ordered Mg0.25Zn0.25Cd0.5S0.5Se0.5 (space group Pm, no. 6)
functional: r²SCAN
computed band gap: 1.61 eV

Cd4AsPAt2 (space group I-4)
functional: DFT-LDA
computed band gap: 0.31 eV

titanium disulfide (space group P63mc, no. 186)
functional: HSE06+D3(BJ)
computed band gap: 0.54 eV
expt.: TiS2 (C6, P-3m1): optical gap 0.7 eV (298 K, Ti1+xS2, x near 0)

As4Se3SBr4 (space group Cm, no. 8)
functional: HSE06+D3
computed band gap: 1.77 eV

In3S2 (space group C2/m, no. 12)
functional: N12
computed band gap: 0.00 eV

Al2Te3 (space group I41md)
functional: Hartree-Fock
computed band gap: 7.70 eV
expt.: Al2Te3 (phase not stated): band gap 2.5 eV

SrAg2PbCl6 (space group R-3, no. 148)
functional: r²SCAN
computed band gap: 3.72 eV

ordered Ba0.75Sr0.25C2 (space group C2, no. 5), +5.4% shear, axes [100] and [010]
functional: HSE
computed band gap: 3.44 eV